DFT results

Calculations on Ag4Hg3Sn2Se9 [P1] with DD-RSH-CAM with spin-orbit coupling yield a theoretical difference between the lowest direct and fundamental band gaps (E_dir − Eg) in DD-RSH-CAM of 0.00 eV. With DD-RSH-CAM with spin-orbit coupling, we obtain for BeWO4 [Pm-3n] a theoretical difference between the lowest direct and fundamental band gaps (E_dir − Eg) in DD-RSH-CAM of 0.00 eV.